Computed values

Ti-Mo-Mn compound TiMo2Mn [F-43m]
functional: DFT (PBEsol)
average volume per atom: 14.0 Å³ per atom

Hg-Sn-Bi compound HgSnBi2 [P4_2/mmc]
functional: PET-OMat-S (machine-learned potential)
remark: doubtful: it relaxed to a cell whose proportions differ from the given one's by over 8%
average volume per atom: 29.6 Å³ per atom